We ran r2SCAN meta-GGA on Li2TaO3 (C2/m) (Immm ordering) and found that its theoretical VBM–CBM gap is 0.0 eV.
When ordered PbSn2ZnSe0.5S3.5 (P1) is calculated with HSE06 hybrid DFT, the theoretical VBM–CBM gap is 1.6 eV.